According to harmonic transition-state theory on RPBE//rev-vdW-DF2, the surface reaction SiICH3_ads → CH3_ads + SiI_ads on TaSi2(10-12), Si termination (remark: the surface itself rearranges) has a log10 of the forward rate constant in s⁻¹ (200 °C) of 1.8, a log10 of the forward rate constant in s⁻¹ (300 °C) of 3.6, a log10 of the forward rate constant in s⁻¹ (400 °C) of 4.8 and a log10 of the backward rate constant in s⁻¹ (300 °C, per site at unit coverages) of 1.0.

At the harmonic transition-state theory on optB88-vdW//rev-vdW-DF2 level, *SiH2I2 → *SiH2I + *I on C54-TiSi2(111) (Si-terminated) (remark: the same calculation in rev-vdW-DF2 missed its lab check on barriers; a pose with a barely broken bond is lower; it probably has a faster way to split) shows a log10 of the forward rate constant in s⁻¹ (200 °C) of 8.4, a log10 of the forward rate constant in s⁻¹ (300 °C) of 9.2 and a log10 of the forward rate constant in s⁻¹ (400 °C) of 9.7.

According to harmonic transition-state theory on RPBE//rev-vdW-DF2, the reaction Ru(chd)* + O* → Ru* + cyclo[CH(O)CH2CH2CHCHCH]* on Ru(10-11) (chd: 1,3-cyclohexadiene) (remark: the saddle is only one stage's, and another may be higher; DFT didn't follow the whole path) has a log10 of the forward rate constant in s⁻¹ (200 °C, per site at unit coverages) of -10.8, a log10 of the forward rate constant in s⁻¹ (300 °C, per site at unit coverages) of -6.8, a log10 of the forward rate constant in s⁻¹ (400 °C, per site at unit coverages) of -4.0 and a log10 of the backward rate constant in s⁻¹ (300 °C, per site at unit coverages) of 2.2.

At the harmonic transition-state theory on RPBE//rev-vdW-DF2 level, the H-elimination step cyclo[C(CHCH)CHCHCHCHCH]* → cyclo[C(CHCH)CCHCHCHCH]* + H* on an Mo(321) slab shows a log10 of the forward rate constant in s⁻¹ (200 °C) of 2.5, a log10 of the forward rate constant in s⁻¹ (300 °C) of 4.3, a log10 of the forward rate constant in s⁻¹ (400 °C) of 5.6 and a log10 of the backward rate constant in s⁻¹ (300 °C, per site at unit coverages) of 4.0.

According to harmonic transition-state theory on optB88-vdW//rev-vdW-DF2, the reaction Si2Cl6* → 2 SiCl3* on Ni/Si-terminated NiSi(111) precovered with 2.6 Si per nm² (slab cell with a surface area of 1.16 nm²) (remark: the same calculation in rev-vdW-DF2 missed its lab check on clean surfaces' barriers; only an estimate, as no saddle converged; may be too fast, as any rise to the separated fragments isn't counted) has a log10 of the forward rate constant in s⁻¹ (200 °C) of 1.3, a log10 of the forward rate constant in s⁻¹ (300 °C) of 3.4, a log10 of the forward rate constant in s⁻¹ (400 °C) of 4.9 and a log10 of the reaction probability per collision from the gas (300 °C) of -7.8.

According to harmonic transition-state theory on rev-vdW-DF2, the elementary step CH2NH* → CH2N* + H* at the Al/Ir-terminated (110) surface of IrAl (remark: this method missed its lab check on barriers) has a log10 of the forward rate constant in s⁻¹ (200 °C) of 3.1, a log10 of the forward rate constant in s⁻¹ (300 °C) of 5.0, a log10 of the forward rate constant in s⁻¹ (400 °C) of 6.3, a log10 of the backward rate constant in s⁻¹ (300 °C, per site at unit coverages) of 0.2 and a log10 of the reaction probability per collision from the gas (300 °C) of -0.1.

At the harmonic transition-state theory on optB88-vdW//rev-vdW-DF2 level, CH2CC* → CH2C* + C* on the Mo/N-terminated β-Mo2N(001) surface (remark: the same calculation in rev-vdW-DF2 missed its lab check on barriers; the program warned about an electronic state) shows a log10 of the forward rate constant in s⁻¹ (200 °C) of -3.3, a log10 of the forward rate constant in s⁻¹ (300 °C) of -0.3 and a log10 of the forward rate constant in s⁻¹ (400 °C) of 1.9.

According to harmonic transition-state theory on rev-vdW-DF2, the reaction TiBr4* + SiCl3* → TiBr3* + SiBrCl3* on Si-terminated TiSi(210) (axes b < c < a) (remark: this method missed its lab check on barriers; close to its periodic image, so may depend on the cell's size; a lower path, on which other bonds change too, may exist; the barrier may be too low, as DFT didn't follow the whole path) has a log10 of the forward rate constant in s⁻¹ (200 °C, per site at unit coverages) of -7.0, a log10 of the forward rate constant in s⁻¹ (300 °C, per site at unit coverages) of -3.7, a log10 of the forward rate constant in s⁻¹ (400 °C, per site at unit coverages) of -1.4 and a log10 of the backward rate constant in s⁻¹ (300 °C, per site at unit coverages) of 9.3.

According to harmonic transition-state theory on RPBE//rev-vdW-DF2, the surface reaction SiCl4_ad → SiCl3_ad + Cl_ad on Si-terminated MoSi2(112) (tetragonal phase) in the presence of 7.3 coadsorbed N per nm² (slab cell with a surface area of 1.24 nm²) (remark: the surface itself rearranges; the layer has a lower arrangement that the search missed; may include a further rebuilding of the surface; the reactant is unbound in this method, so this means little) has a log10 of the forward rate constant in s⁻¹ (200 °C) of 1.2, a log10 of the forward rate constant in s⁻¹ (300 °C) of 3.2 and a log10 of the forward rate constant in s⁻¹ (400 °C) of 4.5.

According to harmonic transition-state theory on RPBE//rev-vdW-DF2, cyclo[CH2CH2CHCHCH2CHCHCH]_ad + O_ad → cyclo[CH2CHCHCH2CHCHCHCH]_ad + OH_ad on the (111) surface of Cu has a log10 of the forward rate constant in s⁻¹ (200 °C, per site at unit coverages) of 5.7, a log10 of the forward rate constant in s⁻¹ (300 °C, per site at unit coverages) of 7.0, a log10 of the forward rate constant in s⁻¹ (400 °C, per site at unit coverages) of 7.8 and a log10 of the backward rate constant in s⁻¹ (300 °C, per site at unit coverages) of 9.2.

At the harmonic transition-state theory on optB88-vdW//rev-vdW-DF2 level, the H-transfer step HCOOH(ad) + hfac(ad) → HCOO(ad) + hfacH(ad) on the (211) facet of Ir (Hhfac: hexafluoroacetylacetone (enol), hfac: hexafluoroacetylacetonate) (remark: the same calculation in rev-vdW-DF2 missed its lab check on barriers) shows a log10 of the forward rate constant in s⁻¹ (200 °C, per site at unit coverages) of 8.0, a log10 of the forward rate constant in s⁻¹ (300 °C, per site at unit coverages) of 8.7, a log10 of the forward rate constant in s⁻¹ (400 °C, per site at unit coverages) of 9.1 and a log10 of the backward rate constant in s⁻¹ (300 °C, per site at unit coverages) of 3.1.

At the harmonic transition-state theory on r²SCAN+rVV10//rev-vdW-DF2 level, the reaction Al(N(CH3)2)(Me-amd)* → Al(Me-amd)* + N(CH3)2* on Al-terminated RuAl(100) (Me-amd: N,N'-dimethylacetamidinate) (remark: the same calculation in rev-vdW-DF2 missed its lab check on barriers) shows a log10 of the forward rate constant in s⁻¹ (200 °C) of 2.1, a log10 of the forward rate constant in s⁻¹ (300 °C) of 4.2, a log10 of the forward rate constant in s⁻¹ (400 °C) of 5.7 and a log10 of the backward rate constant in s⁻¹ (300 °C, per site at unit coverages) of 11.3.

At the harmonic transition-state theory on RPBE//rev-vdW-DF2 level, Al–Cl bond cleavage (Al(Me-amd)Cl* → Al(Me-amd)* + Cl*) on the Al/Sc termination of Al3Sc(111) (Me-amd: N,N'-dimethylacetamidinate) shows a log10 of the forward rate constant in s⁻¹ (200 °C) of 8.0, a log10 of the forward rate constant in s⁻¹ (300 °C) of 8.7, a log10 of the forward rate constant in s⁻¹ (400 °C) of 9.2 and a log10 of the backward rate constant in s⁻¹ (300 °C, per site at unit coverages) of 13.1.

At the harmonic transition-state theory on rev-vdW-DF2 level, SiI(ads) → I(ads) + Si(ads) on PtSi(011) (Si termination, cell axes b < a < c) (remark: this method missed its lab check on barriers) shows a log10 of the forward rate constant in s⁻¹ (200 °C) of 11.8, a log10 of the forward rate constant in s⁻¹ (300 °C) of 11.9, a log10 of the forward rate constant in s⁻¹ (400 °C) of 12.0 and a log10 of the backward rate constant in s⁻¹ (300 °C, per site at unit coverages) of 9.5.

At the harmonic transition-state theory on RPBE//rev-vdW-DF2 level, *CHCHCH → *CHCHC + *H over Rh(211) shows a log10 of the forward rate constant in s⁻¹ (200 °C) of 12.5, a log10 of the forward rate constant in s⁻¹ (300 °C) of 12.6, a log10 of the forward rate constant in s⁻¹ (400 °C) of 12.7 and a log10 of the backward rate constant in s⁻¹ (300 °C, per site at unit coverages) of 6.4.

According to harmonic transition-state theory on r²SCAN+rVV10//rev-vdW-DF2, *CHCH2OH → *CCH2OH + *H over Co(0001) (remark: the same calculation in rev-vdW-DF2 missed its lab check on barriers) has a log10 of the forward rate constant in s⁻¹ (200 °C) of 9.1, a log10 of the forward rate constant in s⁻¹ (300 °C) of 9.9, a log10 of the forward rate constant in s⁻¹ (400 °C) of 10.5 and a log10 of the backward rate constant in s⁻¹ (300 °C, per site at unit coverages) of 7.8.